crystal	space group	case	experiment	theory	remark	result
Co₉Se₆S₂	Fm3̄m	-	-	r2SCAN meta-GGA	-	calculated band gap 0.00 eV
AgAc₂LiO₄	P4/mmm	-	-	DD-r2SCANH with spin-orbit coupling	-	offset of the lowest direct gap above the band gap computed with DD-r²SCANH 1.32 eV
W₂Te₃Se	Cmce	-	-	r2SCAN+rVV10	-	formation enthalpy -0.20 eV atom⁻¹
In2Se5	C2/m	-	-	r2SCAN+rVV10	-	rigidity modulus 13 GPa; tensile modulus 33 GPa
monoclinic MoO₂	P2₁/c	(101̄) surface plane	-	RPBE	-	H adsorption energy (RPBE) 0.03 eV
InHgKCs₂TeS₃	P2₁/c	-	-	r2SCAN meta-GGA	-	formation enthalpy -1.04 eV atom⁻¹
NiS	Cmcm	-	-	r2SCAN meta-GGA	-	total magnetic moment per atom 0.00 Bohr magnetons per atom
GaCuLi₂Cs₂Se₄	C222	(131) surface plane	-	r2SCAN meta-GGA	may be polar	surface energy σ 0.31 J/m2
MoTiTe₄	C2/m	-	-	r2SCAN+D4	-	⟨γ⟩_Wulff 0.27 J/m2; largest {hkl} Wulff area fraction 56 %; flatness of the Wulff polyhedron 3; equilibrium crystal shape (ECS) elongation 1.09; Wulff crystal sphericity 0.73; formation energy of a 5 nm nanoparticle -0.444 eV atom⁻¹
Ti₄Sc₂N₅	C2/m	Cu in dilute solid solution	-	r2SCAN meta-GGA	-	solution energy of Cu 3.15 eV; solution energy of Cu referenced to its chemical potential at saturation 3.23 eV; lattice volume change per dissolved copper atom 10.3 Å^3; excess of the dissolution enthalpy at saturation over its element-referenced value 0.07 eV
SmCeN₂	R3̄m	-	-	DFT (PBEsol)	-	formation enthalpy -1.58 eV atom⁻¹
Te₆S₃O₂₀	Pm	-	-	r2SCAN+D4	-	bulk modulus 32 GPa
ZnBa₃O₄	R3̄c	-	-	TASK	-	calculated smallest vertical gap minus fundamental gap at the TASK level 0.08 eV
In₄Se₃	Pnnm	-	-	the study of doping limits (r2SCAN+rVV10, against HSE06's band edges)	-	n-type dopability limit below the conduction-band minimum (CBM) -0.21 eV; p-type doping limit above the VBM 0.26 eV
AlIn₄N₅	I4̄	Vac(N)⁰	-	r2SCAN meta-GGA	-	vacancy-induced change in total magnetic moment 0.00 μ_B
Pd₂₇Ir₃Y₁₀	I4/m	-	-	r2SCAN meta-GGA	-	bulk modulus 144 GPa
Ga₈Pt₅Cs	P3̄m1	-	-	r2SCAN meta-GGA	-	formation enthalpy -0.54 eV atom⁻¹
Au₂CuTi₃	P4/nmm	-	-	r2SCAN meta-GGA	-	bulk modulus 154 GPa
Ba₃SbBO₃	P6₃/mmc	-	-	r2SCAN+rVV10	-	formation enthalpy -2.57 eV atom⁻¹
AgTmGe	P6̄2m	-	-	r2SCAN meta-GGA	4f moments left out	total magnetic moment per atom 0.00 Bohr magnetons per atom
K2CaSi4O10	P-1	-	-	HSE06 hybrid DFT	-	calculated smallest direct band-gap energy Eg,dir 6.31 eV
Sr₄NaSiS₄	C2	-	-	r2SCANh	-	calculated band gap 1.60 eV
Na4W11Si18	P4/nmm	-	-	r2SCAN+rVV10	the magnetic order is undecided	total magnetic moment per atom 0.04 Bohr magnetons per atom
tetragonal scheelite VBiO₄	I4₁/a	-	VBiO4 (pucherite, Pbcn): density = 6.63 g/cm³ (calculated from unit cell, X-ray)	r2SCAN meta-GGA	-	crystallographic density Dx 7.06 g cm⁻³; energy relative to competing phases -61 meV per atom; cohesive energy per atom 5.17 eV atom⁻¹